DFT results

## RbLiO (space group F4̄3m)
LDA results
lowest Γ-point phonon frequency excluding acoustic modes (imaginary reported as negative): 112.4 1/cm

## L12 YAl₃
PET-OMAD-S (machine-learned potential) results
polycrystalline P-wave velocity: 6.564 km s⁻¹
transverse sound velocity v_t of the polycrystalline aggregate: 4.044 km s⁻¹
Debye temperature derived from elastic moduli: 499.1 K